compound	space group	system	theory	refractive index n of the film at 365 nm	k_film(365 nm)
hexagonal InTi2C	#194	gap: HSE06, wavelength: 365, period: 50, width: 15, height: 150	r2SCAN, with independent particles	2.94	2.20